{"formula": "tetragonal BaCa3F4Cl4", "sg": "I4mm, No. 107", "xc": "DFT-PBE", "bulk modulus K [GPa]": 41}
{"formula": "tetragonal Pb2ZrTiO4S2", "sg": "I4mm, No. 107", "case": "Br_S (next to 1 Zr), 1 of 6 replaced", "xc": "DFT (LDA)", "cell length a [Å]": 5.524, "c lattice constant [Å]": 11.14, "average distance from the dopant site to its nearest neighbor [Å]": 2.644, "ΔV/V (per-atom volumes) [%]": 1.229}
{"formula": "orthorhombic FeB4", "sg": "Pnnm, No. 58", "xc": "DFT (LDA)", "density of states within about 0.2 eV of the Fermi energy [states/eV per atom]": 0.314}
{"formula": "monoclinic Cd3ZnO4", "sg": "C2/m, No. 12", "case": "(010)-oriented surface, d_slab = 6.6 Å", "xc": "DFT-PBE", "electron affinity [eV]": 5.0}
{"formula": "monoclinic SnGe2Si3N8", "sg": "C2/m, No. 12", "xc": "DFT-PBEsol", "cell length a [Å]": 9.955, "unit-cell edge length b [Å]": 5.729, "c lattice constant [Å]": 5.781, "lattice parameter β (conventional cell) [°]": 125.1}
{"formula": "rhombohedral Zr2CN", "sg": "R-3m, No. 166", "case": "(11-20)-oriented surface, d_slab = 9.8 Å", "xc": "PET-MAD-S 1.6 (machine-learned potential)", "surface formation energy [J m⁻²]": 3.2}
{"formula": "Gd2O3", "case": "(0001) film, about 12 Å thick", "xc": "DFT-PBEsol", "highest spin magnetic moment among all atomic sites [μ_B]": 6.761}
{"formula": "orthorhombic Mg2ZnO3", "sg": "Immm, No. 71", "case": "(001)-oriented surface, d_slab = 17.9 Å", "xc": "DFT-PBEsol", "avg. NN distance r_NN [Å]": 2.070, "height difference between the highest and lowest nuclei in the film [Å]": 16.45, "minimum nearest-neighbour distance [Å]": 1.997}
{"formula": "orthorhombic GaNbO4", "sg": "Cmmm, No. 65", "case": "(010)-oriented surface, d_slab = 10.0 Å", "xc": "DFT-PBEsol", "surface formation energy [J m⁻²]": 0.4}
{"formula": "MgNi2O4", "sg": "I41/a", "xc": "DFT-PBE", "highest spin magnetic moment among all atomic sites [μ_B]": 0.744}
{"formula": "orthorhombic Sn3HgSeTe3", "sg": "Amm2, No. 38", "xc": "DFT-PBEsol", "D_calc [g/cm3]": 7.094, "avg. NN distance r_NN [Å]": 2.876, "cell length a [Å]": 4.431, "unit-cell edge length b [Å]": 11.89, "c lattice constant [Å]": 9.048, "average nearest-neighbor distance around Sn (CN = 2) [Å]": 2.927}
{"formula": "Cd2ZnS2Se", "sg": "Imm2", "case": "(010) surface, 18.2 Å film", "xc": "SCAN", "electron affinity [eV]": 4.2}
{"formula": "trigonal Mg4H2O5", "sg": "P-3m1, No. 164", "case": "isolated sheet, 1L nanosheet", "xc": "HSE06@PBE", "electron affinity [eV]": 0.8}
{"formula": "trigonal WMoSeS3", "sg": "P3m1, No. 156", "xc": "GW (G0W0@PBE)", "remark": "doubtful", "calculated energy gap [eV]": 1.2}
{"formula": "beta-Ge3N4", "case": "(0001)-oriented surface, d_slab = 4.6 Å", "xc": "DFT (LDA)", "avg. NN distance r_NN [Å]": 1.773, "height difference between the highest and lowest nuclei in the film [Å]": 3.750, "minimum nearest-neighbour distance [Å]": 1.718}
{"formula": "pyrite-type TiO2", "xc": "DFT-HSE06", "calculated energy gap [eV]": 2.8, "observed": "TiO2 (phase not stated): band gap 3.03 eV (0 K)"}